Within EAM (force field), AuCu (space group Pmma, #51) is found to have a lowest zone-centre optic mode frequency (negative when imaginary) of 59.13 1/cm.
Within HSE06 hybrid DFT, BiS3Sc (space group R3c, #161) (+0.8% uniaxial strain along [1-100]) is found to have a lowest zone-centre optic mode frequency (negative when imaginary) of 44.21 1/cm.
Mg2Se4TeZn3 (space group Imm2, #44) (at 4 GPa) was studied in DFT (PBEsol), where its lowest zone-centre optic mode frequency (negative when imaginary) equals 32.61 1/cm, its average high-frequency dielectric constant equals 6.472 and its orientationally averaged refractive index in the long-wavelength limit equals 2.544.
Ag3La2Sc (space group P4/mmm, #123) was studied in DFT (PBEsol), where its lowest zone-centre optic mode frequency (negative when imaginary) equals 52.96 1/cm.
KSScSe (space group P3m1, #156) was studied in PET-OMat-S (machine-learned potential), where its lowest zone-centre optic mode frequency (negative when imaginary) equals 80.02 1/cm.
At2Br (space group C2, #5) was studied in r2SCAN+D3(BJ), where its lowest zone-centre optic mode frequency (negative when imaginary) equals 16.88 1/cm.
Ca2SnGeSe4 (space group P2/m) was studied in MACE-MPA-0 (machine-learned potential), where its lowest zone-centre optic mode frequency (negative when imaginary) equals -48.73 1/cm.
Within r2SCAN meta-GGA, Ag2CdSnTe4 (space group I-42m, #121) is found to have a lowest zone-centre optic mode frequency (negative when imaginary) of 28.02 1/cm.
In2Ga2As3Sb (space group P3m1) (at 1.5 GPa) was studied in r2SCAN meta-GGA, where its lowest zone-centre optic mode frequency (negative when imaginary) equals 28.62 1/cm.
Within DFT (PBEsol), CaCo2GaSi (space group I4mm, #107) is found to have a lowest zone-centre optic mode frequency (negative when imaginary) of 157.0 1/cm.
PtAl5 (space group C2/m) was studied in EAM (force field), where its lowest zone-centre optic mode frequency (negative when imaginary) equals 88.00 1/cm.
Within PET-OMAD-S (machine-learned potential), AsGa2Sb (space group P3m1, #156) (at 8 GPa) is found to have a lowest zone-centre optic mode frequency (negative when imaginary) of 23.42 1/cm.